[SevenNet-l3i5 (machine-learned potential)] Cr4TiCN4 [No. 156]: VRH shear modulus G = 144.0 GPa, Hill-averaged Young's modulus = 378.6 GPa, stiffness matrix element C11 = 524.0 GPa, stiffness matrix element C12 = 265.8 GPa, stiffness matrix element C13 = 173.5 GPa, stiffness matrix element C33 = 811.4 GPa
[MEAM (force field)] TiNiAl2 [No. 139] (remark: doubtful: it relaxed to a cell whose proportions differ from the given one's by over 8%; without LO-TO splitting): top zone-centre optical mode = 392 1/cm
[MACE-MPA-0 (machine-learned potential)] Ag4TiS4 [No. 121]: stiffness matrix element C44 = 10.14 GPa, Hill-averaged Poisson ratio = 0.359, isotropic aggregate VP = 3.399 km s⁻¹, vt (polycrystal) = 1.595 km s⁻¹, θD^el = 188.8 K
[DFT-PBE] Cu2ScN2I [I-4m2]: DOS within ~0.2 eV of EF = 0.326 states/eV per atom